First-principles data

We ran r2SCAN+rVV10 on tetragonal (P42/nmc) ZrO2 with Ce on 6.25% of the cation sites (clamped to the polar phase's (111) plane at -3% biaxial strain, in its own lowest orientation, one quasi-random Zr30Ce2O64 cell) (remark: the tetragonal cell is distorted, and is tetragonal only on average) and found that its volume per cation is 34.87 Å^3 and its in-plane film stress, averaged over the two in-plane directions (tensile > 0) is 0.0 GPa. We ran r2SCAN+rVV10 on polar o-HfO2 with 6.25% of the cations replaced by Sc and 1.56% of the O sites left vacant as compensation ((001) film, 0% epitaxial strain, one Hf30Sc2O63 SQS supercell) and found that its volume per cation is 33.14 Å^3, its mean displacement of the anions along the polar axis from the cubic fluorite positions is 0.273 Å and its in-plane film stress, averaged over the two in-plane directions (tensile > 0) is 0.1 GPa. When Pca2₁ ZrO2 with 6.25% Si on the cation sites ((111) film, -2% epitaxial strain, one Zr30Si2O64 SQS supercell) is calculated with r2SCAN+rVV10 (remark: the polar phase is strongly distorted), the volume per cation is 33.22 Å^3, the mean displacement of the anions along the polar axis from the cubic fluorite positions is 0.209 Å and the in-plane film stress, averaged over the two in-plane directions (tensile > 0) is -7.1 GPa. We ran r2SCAN+rVV10 on ZrO2 (polar orthorhombic, No. 29) doped with Gd and Ta on 6.25% and 6.25% of the cation sites respectively (zero stress, one Zr28Gd2Ta2O64 special quasirandom structure (SQS)) and found that its volume per cation is 34.13 Å^3 and its mean displacement of the anions along the polar axis from the cubic fluorite positions is 0.286 Å. We ran r2SCAN+rVV10 on Pca2₁ ZrO2 with 18.8% Ce on the cation sites (stress-free, single Zr26Ce6O64 special quasirandom structure, lowest-barrier path found without constraints for polarization reversal in 32 formula units) and found that its transition-state cell volume normalised by the number of cation sites is 35.26 Å^3 and its computed bandgap (at the transition state) is 2.35 eV. We ran r2SCAN+rVV10 on AlN:Sc (33.3 cat%), layered hexagonal structure with the layers fixed flat (in-plane lattice fixed to that of wurtzite (0001) at +2% biaxial strain, one Al32Sc16N48 special quasirandom structure) and found that its volume per cation is 21.07 Å^3, its unit-cell c/a ratio is 1.321 and its in-plane film stress, averaged over the two in-plane directions (tensile > 0) is -13.9 GPa. We ran r2SCAN+rVV10 on sphalerite-type AlN with Zn and Ta occupying 8.33% and 4.17% of the cation sublattice, respectively (zero stress, one Al42Zn4Ta2N48 special quasirandom structure (SQS)) and found that its volume per cation is 21.36 Å^3. We ran r2SCAN+rVV10 on polar o-Hf0.5Zr0.5O2 with 6.25% of the cations replaced by Sc and 1.56% of the O sites left vacant as compensation ((001) film, +2% biaxial strain, one Hf15Zr15Sc2O63 SQS, lowest-barrier unconstrained switching path found, 32 f.u.) and found that its transition-state cell volume normalised by the number of cation sites is 34.64 Å^3 and its computed bandgap (at the transition state) is 4.03 eV. We ran r2SCAN+rVV10 on polar o-HfO2 with 6.25% of the cations replaced by Ba and 3.12% of the O sites left vacant as compensation (stress-free, single Hf30Ba2O62 special quasirandom structure, lowest-barrier path found without constraints for polarization reversal in 32 formula units) and found that its transition-state cell volume normalised by the number of cation sites is 33.46 Å^3 and its computed bandgap (at the transition state) is 4.49 eV. We ran r2SCAN+rVV10 on w-ZnO:Mg with Mg at 16.7% of cation sites ((0001) film, -3% epitaxial strain, one Zn40Mg8O48 SQS supercell) and found that its volume per cation is 22.71 Å^3, its unit-cell c/a ratio is 1.702, its ū (cell-averaged internal parameter) is 0.3657 and its in-plane film stress, averaged over the two in-plane directions (tensile > 0) is -6.9 GPa. When polar orthorhombic ZrO2 whose cation sites are 3.12% Al and 3.12% Sc, with 1.56% of the O sites vacant to compensate (zero stress, one Zr30AlScO63 special quasirandom structure (SQS)) is calculated with r2SCAN+rVV10, the volume per cation is 33.70 Å^3 and the mean displacement of the anions along the polar axis from the cubic fluorite positions is 0.259 Å. When polar orthorhombic (Pca21) Hf0.5Zr0.5O2 with Sr on 3.12% of the cation sites and compensating vacancies on 1.56% of the O sites ((111) film at 0% biaxial strain, one quasi-random Zr16Hf15SrO63 cell) is calculated with r2SCAN+rVV10, the volume per cation is 33.76 Å^3, the mean displacement of the anions along the polar axis from the cubic fluorite positions is 0.281 Å and the in-plane film stress, averaged over the two in-plane directions (tensile > 0) is 0.0 GPa. When w-Al0.67Sc0.33N:Ga with Ga at 8.33% of cation sites ((0001) film, -3% epitaxial strain, one Al28Sc16Ga4N48 SQS supercell) is calculated with r2SCAN+rVV10, the volume per cation is 22.56 Å^3, the unit-cell c/a ratio is 1.638, the ū (cell-averaged internal parameter) is 0.3790 and the in-plane film stress, averaged over the two in-plane directions (tensile > 0) is -10.0 GPa. We ran r2SCAN+rVV10 on Ge-substituted Pbca ZrO2 (antipolar orthorhombic), Ge/(all cations) = 6.25% (on a (111) polar-phase template at -1% epitaxial strain, in its own energetically favored orientation, one Zr30Ge2O64 quasirandom configuration) and found that its volume per cation is 33.18 Å^3 and its in-plane film stress, averaged over the two in-plane directions (tensile > 0) is -1.0 GPa. We ran r2SCAN+rVV10 on wurtzite-structure GaN containing 12.5 at.% zinc and 12.5 at.% silicon relative to total cations (zero stress, one Ga36Zn6Si6N48 special quasirandom structure (SQS)) and found that its volume per cation is 22.18 Å^3, its unit-cell c/a ratio is 1.630 and its ū (cell-averaged internal parameter) is 0.3765. We ran r2SCAN+rVV10 on tetragonal (P42/nmc) Hf0.5Zr0.5O2:Ca with Ca at a cation-site fraction of 6.25% and compensating V_O at an O-site fraction of 3.12% (on a (001) polar-phase template at 0% epitaxial strain, in its own energetically favored orientation, one Hf15Zr15Ca2O62 quasirandom configuration) (remark: the tetragonal cell is distorted, and is tetragonal only on average) and found that its volume per cation is 33.75 Å^3 and its in-plane film stress, averaged over the two in-plane directions (tensile > 0) is 1.1 GPa.